formula	space group	method	result
LaBS3	Pna21	r2SCAN meta-GGA	root-mean-square displacement of La along one axis at 298 K 0.096 angstrom; root-mean-square displacement of B along one axis at 298 K 0.102 angstrom; root-mean-square displacement of S along one axis at 298 K 0.106 angstrom
NiCo2V	R-3m	r2SCAN meta-GGA	root-mean-square displacement of V along one axis at 298 K 0.063 angstrom; root-mean-square displacement of Co along one axis at 298 K 0.060 angstrom; root-mean-square displacement of Ni along one axis at 298 K 0.064 angstrom
LaB2O4F	Pbca	r2SCAN meta-GGA	root-mean-square displacement of La along one axis at 298 K 0.076 angstrom; root-mean-square displacement of B along one axis at 298 K 0.091 angstrom; root-mean-square displacement of O along one axis at 298 K 0.112 angstrom; root-mean-square displacement of F along one axis at 298 K 0.116 angstrom
Tc2Dy2O7	Fd-3m	r2SCAN meta-GGA	root-mean-square displacement of Dy along one axis at 298 K 0.074 angstrom; root-mean-square displacement of Tc along one axis at 298 K 0.053 angstrom; root-mean-square displacement of O along one axis at 298 K 0.074 angstrom
GaInAg2Se4	I-4	r²SCAN+rVV10	root-mean-square displacement of Ag along one axis at 298 K 0.202 angstrom; root-mean-square displacement of In along one axis at 298 K 0.133 angstrom; root-mean-square displacement of Ga along one axis at 298 K 0.124 angstrom; root-mean-square displacement of Se along one axis at 298 K 0.140 angstrom
CdCu2SiS4	I-42m	r2SCAN meta-GGA	root-mean-square displacement of Cu along one axis at 298 K 0.126 angstrom; root-mean-square displacement of Cd along one axis at 298 K 0.120 angstrom; root-mean-square displacement of Si along one axis at 298 K 0.084 angstrom; root-mean-square displacement of S along one axis at 298 K 0.095 angstrom
alpha-Cs2MoO4	Pnma	r2SCAN meta-GGA	root-mean-square displacement of Cs along one axis at 298 K 0.166 angstrom; root-mean-square displacement of Mo along one axis at 298 K 0.133 angstrom; root-mean-square displacement of O along one axis at 298 K 0.213 angstrom
Mg3Nb2O8	Cmce	r2SCAN meta-GGA	root-mean-square displacement of Mg along one axis at 298 K 0.076 angstrom; root-mean-square displacement of Nb along one axis at 298 K 0.064 angstrom; root-mean-square displacement of O along one axis at 298 K 0.083 angstrom